First-principles data

In2Si (I4/mcm), lattice fixed to that of In2Al / SevenNet-l3i5 (machine-learned potential) (remark: doubtful: it relaxed to a cell whose proportions differ from the given one's by over 8%; without LO-TO splitting) / maximum zone-center phonon frequency (no LO-TO splitting): 128 cm-1